crystal  space group  functional  result
Au₃Ba₂Pd  Pmm2  r2SCAN meta-GGA  volume-normalized absorption cross section of a small nanosphere in water (400–700 nm) 18 μm²/μm³; volume-normalized absorption cross section of a small nanosphere in water (700–1350 nm) 8.3 μm²/μm³
In₅IrZr  P4/mmm  r2SCAN meta-GGA  spectral reflectance R(λ) at 450 nm 48 %; spectral reflectance R(λ) at 550 nm 51 %; spectral reflectance R(λ) at 633 nm 52 %; spectral reflectance R(λ) at 650 nm 51 %